DFT results

Formula & System & Functional & Remark & Result \\
\hline
amorphous In-Ga oxide (In:Ga = 2:1) & O atom (bonded to 2 In and 1 Ga; 3.79 Å from the defect) at interstitial H (charge -1; as H on metal; nearest metals Ga at 1.6 Å, In at 2.3 Å, In at 2.9 Å, In at 3.5 Å and In at 3.6 Å) & r²SCAN & such values missed their lab check; a learned potential made the glass; usually not the lowest form at this charge; includes a lasting rearrangement of the glass & quadrupole coupling C_Q of ¹⁷O 5.43 MHz; field-gradient asymmetry η 0.33 \\
amorphous oxide of In and Ga in the atomic ratio 1:1 & O atom (bonded to 1 In and 2 Ga at 1.84 to 2.11 Å), melt-quench model no. 7, without defects & r2SCAN with semicore states & such values missed their lab check; a learned potential made the glass & quadrupole coupling C_Q of ¹⁷O 5.96 MHz \\
amorphous oxide of Ga and Zn in the atomic ratio 1:2 & O atom (bonded to 2 Ga and 2 Zn; 3.62 Å from the defect) at interstitial H (charge +1; as a hydroxyl; nearest metals Zn at 2.3 Å, Zn at 2.5 Å, Ga at 2.6 Å, Zn at 2.8 Å and Ga at 2.9 Å) & r²SCAN & such values missed their lab check; a learned potential made the glass; includes a lasting rearrangement of the glass & quadrupole coupling C_Q of ¹⁷O 2.71 MHz; field-gradient asymmetry η 0.61 \\
amorphous 2:1:3 indium-gallium-zinc oxide & O atom (bonded to 4 Zn; 3.22 Å from the defect) at interstitial H (charge -1; as H on metal; nearest metals Zn at 1.7 Å, Zn at 1.9 Å, Zn at 2.5 Å, Zn at 2.8 Å and Zn at 3.1 Å) & LAK on r2SCAN geometries & such values missed their lab check; a learned potential made the glass; usually not the lowest form at this charge; includes a lasting rearrangement of the glass & quadrupole coupling C_Q of ¹⁷O 2.86 MHz \\
amorphous In-Ga-Zn oxide (In:Ga:Zn = 1:1:2) & O atom (bonded to 1 In, 1 Ga and 1 Zn; 2.78 Å from the defect) at an O vacancy with one H 2.1 Å away (charge -1; as H on metal; the missing O was bonded to 2 Ga and 1 Zn; the metals nearest to the vacant site are Ga at 1.4 Å, Ga at 1.4 Å, Zn at 2.1 Å, In at 3.1 Å and Zn at 3.1 Å) & HSE06 on r2SCAN geometries & such values missed their lab check; a learned potential made the glass; metals trap two of the electrons, and in HSE06 such forms are almost never as stable as charge +1 & quadrupole coupling C_Q of ¹⁷O 5.36 MHz \\
InGaZnO$_{4}$ (amorphous, low density, 5.24 g/cm³) & O atom (bonded to 3 In; to 4 In without the defect; 3.00 Å from the defect) at an O vacancy with one H 3.9 Å away (charge -1; as H on metal; the missing O was bonded to 2 In and 1 Ga; the metals nearest to the vacant site are In at 1.6 Å, In at 2.0 Å, In at 2.9 Å, In at 3.5 Å and Ga at 3.5 Å) & LAK on r2SCAN geometries & such values missed their lab check; a learned potential made the glass; metals trap two of the electrons, and in HSE06 such forms are almost never as stable as charge +1 & quadrupole coupling C_Q of ¹⁷O 5.15 MHz \\
amorphous In-Ga-Zn oxide (In:Ga:Zn = 1:3:2) & O atom (bonded to 1 In, 1 Ga and 1 Zn; to 1 In, 1 Ga and 2 Zn without the defect; 2.56 Å from the defect) at an O vacancy with one H 2.5 Å away (charge -1; as H on metal; the missing O was bonded to 2 In, 1 Ga and 1 Zn; the metals nearest to the vacant site are In at 1.8 Å, In at 1.9 Å, Ga at 2.3 Å, Zn at 2.5 Å and Zn at 3.7 Å) & LAK on r2SCAN geometries & such values missed their lab check; a learned potential made the glass; metals trap two of the electrons, and in HSE06 such forms are almost never as stable as charge +1 & quadrupole coupling C_Q of ¹⁷O 3.51 MHz \\
amorphous 5:1:3 indium-gallium-zinc oxide & O atom (bonded to 2 In and 2 Zn; 3.16 Å from the defect) at interstitial H (charge -1; as a hydroxyl; nearest metals In at 2.3 Å, Zn at 2.5 Å, In at 2.5 Å, In at 2.7 Å and Zn at 3.0 Å) & HSE06 on r2SCAN geometries & such values missed their lab check; a learned potential made the glass; metals trap two of the electrons, and in HSE06 such forms are almost never as stable as charge +1; includes a lasting rearrangement of the glass & quadrupole coupling C_Q of ¹⁷O 2.26 MHz \\
amorphous oxide of In and Zn in the atomic ratio 1:5 & O atom (bonded to 4 Zn; 3.66 Å from the defect) at an O vacancy (charge 0; the missing O was bonded to 1 In and 3 Zn; nearest metals Zn at 1.7 Å, Zn at 1.9 Å, Zn at 2.0 Å, In at 2.6 Å and Zn at 3.1 Å) & LAK on r2SCAN geometries & such values missed their lab check; a learned potential made the glass; it may ionize in a larger cell; the sign means little, as η is near 1 & quadrupole coupling C_Q of ¹⁷O 2.67 MHz \\
amorphous Ga2O3 & O atom (bonded to 3 Ga; 3.32 Å from the defect) at an O vacancy (charge +2; the missing O was bonded to 3 Ga; nearest metals Ga at 1.9 Å, Ga at 2.1 Å, Ga at 2.4 Å, Ga at 3.5 Å and Ga at 3.5 Å) & r²SCAN & such values missed their lab check; a learned potential made the glass & quadrupole coupling C_Q of ¹⁷O 5.29 MHz; field-gradient asymmetry η 0.49 \\
amorphous oxide of Ga and Zn in the atomic ratio 1:1 & O atom (bonded to 2 Ga and 1 Zn; 2.41 Å from the defect) at interstitial H (charge -1; as a hydroxyl; nearest metals Zn at 2.4 Å, Zn at 2.5 Å, Ga at 2.6 Å, Ga at 2.8 Å and Zn at 3.0 Å) & LAK on r2SCAN geometries & such values missed their lab check; a learned potential made the glass; metals trap two of the electrons; includes a lasting rearrangement of the glass & quadrupole coupling C_Q of ¹⁷O 4.68 MHz \\
amorphous oxide of In and Ga in the atomic ratio 1:5 & O atom (bonded to 3 Ga; 2.45 Å from the defect) at an O vacancy holding one H (charge -1; as H on metal; the missing O was bonded to 4 Ga; nearest metals Ga at 1.4 Å, Ga at 1.8 Å, Ga at 2.3 Å, Ga at 2.5 Å and Ga at 3.3 Å) & LAK on r2SCAN geometries & such values missed their lab check; a learned potential made the glass; it may ionize in a larger cell; metals trap two of the electrons, and in HSE06 such forms are almost never as stable as charge +1 & quadrupole coupling C_Q of ¹⁷O 5.01 MHz \\
amorphous In-Ga-Zn oxide (In:Ga:Zn = 2:3:1) & O atom (bonded to 1 Ga and 3 Zn; 3.75 Å from the defect) at an O vacancy (charge 0; the missing O was bonded to 3 In; nearest metals In at 1.8 Å, In at 2.0 Å, In at 2.5 Å, Zn at 3.4 Å and Ga at 3.5 Å) & LAK on r2SCAN geometries & such values missed their lab check; a learned potential made the glass & quadrupole coupling C_Q of ¹⁷O -1.62 MHz \\
amorphous oxide of In and Ga in the atomic ratio 1:2 & O atom (bonded to 1 In and 2 Ga; 2.78 Å from the defect) at an O vacancy (charge 0; the missing O was bonded to 1 In and 3 Ga; nearest metals Ga at 1.6 Å, Ga at 1.7 Å, Ga at 2.3 Å, In at 2.7 Å and Ga at 3.2 Å) & r²SCAN & such values missed their lab check; a learned potential made the glass & quadrupole coupling C_Q of ¹⁷O 5.60 MHz; field-gradient asymmetry η 0.48 \\
amorphous 1:3:6 indium-gallium-zinc oxide & O atom (bonded to 2 Ga and 1 Zn; 2.78 Å from the defect) at an O vacancy holding one H (charge +1; as H on metal; the missing O was bonded to 4 Zn; nearest metals Zn at 2.0 Å, Zn at 2.0 Å, Zn at 2.9 Å, Zn at 2.9 Å and Zn at 3.3 Å) & r²SCAN & such values missed their lab check; a learned potential made the glass & quadrupole coupling C_Q of ¹⁷O 5.02 MHz; field-gradient asymmetry η 0.47 \\
amorphous 1:2:1 indium-gallium-zinc oxide & O atom (bonded to 2 In and 1 Ga; 3.31 Å from the defect) at interstitial H (charge +1; as a hydroxyl; nearest metals In at 2.6 Å, Zn at 2.7 Å, In at 2.8 Å, Zn at 2.9 Å and In at 3.0 Å) & LAK on r2SCAN geometries & such values missed their lab check; a learned potential made the glass & quadrupole coupling C_Q of ¹⁷O 5.07 MHz \\